1. orthorhombic Hf4C3N [#65]: MACE-MPA-0 (machine-learned potential) bulk modulus B 294 GPa
2. orthorhombic Hg2AgBSe4 [#31]: DFT-PBEsol bulk modulus B 59 GPa
3. tetragonal Cu2BaSi2N [#139]: vdW-DF3-opt2 bulk modulus B 101 GPa
4. tetragonal Ga6CuLa [#123]: PET-OMAD-S (machine-learned potential) bulk modulus B 70 GPa
5. hexagonal Cu5Sc [#191]: SevenNet-0 (machine-learned potential) bulk modulus B 108 GPa
6. orthorhombic Au2ZnMgK2Se4 [#21]: PET-OMat-S+D3(BJ) (machine-learned potential) bulk modulus B 25 GPa
7. triclinic Hg5CdS4Se2 [#1]: r2SCAN+D3(BJ) bulk modulus B 28 GPa
8. tetragonal Ga2AgZr [#123]: DFT-PBEsol bulk modulus B 118 GPa
9. tetragonal NiRuMo2 [#123]: DFT-r2SCAN bulk modulus B 280 GPa
10. hexagonal GaCaAsO [#186]: DFT-PBEsol bulk modulus B 67 GPa
11. monoclinic PtSnS2Se2 [#12]: rVV10 bulk modulus B 38 GPa
12. orthorhombic Rb6Cs2TeSe3 [#42]: N12 bulk modulus B 12 GPa
13. La2CuZnSi2 [P-6m2]: PET-OMAD-S (machine-learned potential) bulk modulus B 80 GPa
14. monoclinic InAlY2O6 [#8]: DFT-PBEsol bulk modulus B 164 GPa
15. trigonal SnNiAuPd [#156]: DFT-PBEsol bulk modulus B 124 GPa
16. monoclinic ZnCdMg4Se6 [#10]: DFT-PBEsol bulk modulus B 68 GPa
17. Ti3Mo3IrCu [R3]: DFT-PBEsol bulk modulus B 217 GPa
18. cubic AlNi4Ge3 [#229]: PET-OMat-S (machine-learned potential) bulk modulus B 135 GPa
19. rhombohedral Cd3HgSeTe3 [#160]: SevenNet-0 (machine-learned potential) bulk modulus B 35 GPa
20. Nb3Mo2WRu3Ni3 [P-1]: SevenNet-l3i5 (machine-learned potential) bulk modulus B 218 GPa
21. CaLa2SnO6 [R3]: DFT-PBEsol bulk modulus B 106 GPa
22. monoclinic calcium chloride iodide [#12]: HSE06+D3(BJ) bulk modulus B 18 GPa
23. rhombohedral ordered MgSe0.5Te0.5 [#166]: DFT-PBEsol bulk modulus B 57 GPa
24. tetragonal Ga2Rh3Nb [#123]: DFT-HSE06 bulk modulus B 231 GPa
25. monoclinic TiZr3N4O2 [#8]: MACE-MPA-0 (machine-learned potential) bulk modulus B 158 GPa
26. TlSb2O4Br [P4/mmm]: MACE-MPA-0 (machine-learned potential) bulk modulus B 57 GPa
27. monoclinic scandium aluminate [#11]: MACE-MPA-0 (machine-learned potential) bulk modulus B 141 GPa; vs measured: ScAlO3 (GdFeO3-type perovskite, Pnma): bulk modulus = 218 GPa (isothermal, from high-pressure compression)
28. cubic BiRb2IO6 [#225]: MACE-MPA-0 (machine-learned potential) bulk modulus B 87 GPa
29. triclinic Zn4Cd2SeS5 [#1]: PET-MAD-S 1.6 (machine-learned potential) bulk modulus B 67 GPa
30. orthorhombic InGa3As2Bi2 [#38]: DFT-PBEsol bulk modulus B 49 GPa
31. tetragonal Ni3Sc5 [#123]: PET-OMat-S (machine-learned potential) bulk modulus B 73 GPa
32. monoclinic BiSb3S4TeSe [#8]: PET-OMat-S+D3(BJ) (machine-learned potential) bulk modulus B 32 GPa